First-principles data

PbZn3Se3Te in R3m / PBEsol+D3(BJ) / E_form: -0.38 eV/atom